First-principles data

[r²SCAN] PNO in Cc, +3% biaxial strain in the (001) plane, other dimensions held: strain energy Es = 6.295 meV per atom, average in-plane stress (tensile positive) = 3.120 GPa
[r²SCAN+D3(BJ)] Y3B2 in R-3m, on the lattice of Y3C2: mean nearest-neighbour (NN) spacing = 2.534 Å, ⟨d⟩ from the B site to its 6 NNs = 2.586 Å
[MACE-MPA-0 (machine-learned potential)] intermetallic AlNb2Mo3 in Cmmm: compression modulus = 209 GPa
[r²SCAN] Ca2AuO2Br in R-3m, (0001) in-plane biaxial strain of -1.5%: length of lattice vector a = 3.740 Å, unit cell dimension c = 28.87 Å, mass per unit volume = 5.541 g cm⁻³, mean nearest-neighbour (NN) spacing = 2.269 Å, minimum first-shell distance around O = 2.015 Å, maximum distance from O to its first-shell neighbors = 2.235 Å
[HSE06] 4H-zinc(II) sulfide in P6_3mc: calculated smallest valence-to-conduction band gap at the same k-point = 3.442 eV [expt.: band gap = 3.85 eV (4H)]
[HSE06] Cu2ZnSiS2Se2 in C2: lowest q = 0 optical phonon frequency ν_opt (minus sign if imaginary) = 72.33 cm⁻¹
[HSE06] ordered Be2Zr0.5Ti0.5 in Immm: mean density of states in a window of roughly ±0.2 eV centred on EF = 0.372 states/eV per atom
[r²SCAN] intermetallic MoNi2 in Fd-3m (remark: without LO-TO splitting): highest Γ-point phonon frequency = 427 cm⁻¹
[r²SCAN] La2Fe2Al2C in C2/m, -0.8% biaxial strain in the (001) plane: cell volume per atom = 18.8 Å3/atom
[r²SCAN] InAl3Sb2As2 in Cm, (010) in-plane biaxial strain of +1.6%: length of lattice vector a = 14.41 Å, cell length b = 4.216 Å, unit cell dimension c = 7.483 Å, mass per unit volume = 4.369 g cm⁻³, mean nearest-neighbour (NN) spacing = 2.576 Å, minimum first-shell distance around Sb = 2.625 Å
[BLYP] Na2LiAg2AuC6 in C2: directionally averaged hole effective mass (harmonic mean) = 1.442 m_e, mixing energy relative to Na2LiAg3C6 and Na2LiAu3C6 in the R32 structure = -1.493 meV per atom
[PBEsol] BaSrMg4 in Imm2: lowest q = 0 optical phonon frequency ν_opt (minus sign if imaginary) = 68.47 cm⁻¹, EPC constant λ = 0.358, electronic mean free path ℓ at 300 K = 5.641 nm
[HSE06] ScInS2 (scandium indium sulfide) in R-3m: length of lattice vector a = 3.755 Å, unit cell dimension c = 22.38 Å, mass per unit volume = 4.082 g cm⁻³, mean nearest-neighbour (NN) spacing = 2.737 Å, minimum first-shell distance around S = 2.595 Å, maximum distance from S to its first-shell neighbors = 2.595 Å
[PBEsol] cristobalite-type boron orthophosphate, 12 GPa: polycrystalline shear modulus in the Voigt-Reuss-Hill approximation = 71.82 GPa, Hill-averaged Young's modulus = 175.3 GPa, elastic stiffness coefficient c11 = 187.9 GPa, elastic stiffness coefficient c12 = 1.10 GPa, elastic stiffness coefficient c13 = 106.0 GPa
[HSE06] LuMn2O6 in P-31m: calculated bandgap = 0.00 eV
[PBEsol] Ba3MoO6 (barium molybdenum oxide) in C2/m, (001) in-plane biaxial strain of -0.75%: cell volume per atom = 16.4 Å3/atom